First-principles data

compound & case & functional & remark & result \\
\hline
the reaction SiH2I2* → SiHI2* + H* on Co/Si-terminated CoSi(100) precovered with 1.9 (EtCp) per nm² & 1.56 nm² cell & harmonic transition-state theory on optB88-vdW//rev-vdW-DF2 & the same calculation in rev-vdW-DF2 missed its lab check on clean surfaces' barriers; it may split as it lands & lg(k_fwd/s⁻¹) at 200 °C 11.1; lg(k_fwd/s⁻¹) at 300 °C 11.5; lg(k_fwd/s⁻¹) at 400 °C 11.8 \\
perovskite SrHfO3 with 1 Bi and 1 Li both substituting for Sr per 8 formula units & lowest arrangement found, stress-free, space group Pm, pseudocubic axes a ≤ b ≤ c & PBEsol on r²SCAN+rVV10 geometries & not checked against measurements & mean Li Born charge Z* parallel to a 1.18 e; average Born effective charge of Li along the b axis 1.08 e; mean Z*cc(Li) 1.19 e; mean Hf Born charge Z* parallel to a 5.75 e; average Born effective charge of Hf along the b axis 5.61 e; mean Z*cc(Hf) 5.55 e \\
AlP:Sn (F-43m, [Sn] = 1.5×10²¹ cm⁻³, 6.25% of the Al sublattice) & periodic array of neutral dopants, at the undoped r2SCAN lattice, no spin-orbit coupling & HSE06 on r²SCAN geometries & not checked against measurements & doping-induced valence band edge shift (aligned at the host cores) -0.080 eV; remaining spectral weight at the top of the valence band 98 %; atom-projected weight of Sn at the valence band edge EV 1.7 %; conduction-band shift ΔEc relative to the undoped crystal, aligned at the host cores -0.150 eV; unfolded weight at the conduction band edge Ec 99 %; atom-projected weight of Sn at the conduction band edge EC 7.9 % \\
clean (110) surface of molybdenum & I atom (bonded to 3 Mo of the surface) of reacted TiI4 (split into I3Ti (on Mo) and I (on Mo)), coverage 0.89 per nm² & r²SCAN ΔSCF on r²SCAN+rVV10 geometries & not checked against measurements; other products may be lower & core-level I 3d5/2 binding-energy shift (relative to I bonded to Ti in gaseous titanium tetraiodide, after adding the adsorbate-free surface's work function) -1.32 eV; initial-state part of the I 3d5/2 shift (relative to I bonded to Ti in gaseous titanium tetraiodide, after adding the adsorbate-free surface's work function) 0.95 eV; final-state (screening) part of the I 3d5/2 shift (relative to I bonded to Ti in gaseous titanium tetraiodide, after adding the adsorbate-free surface's work function) -2.27 eV \\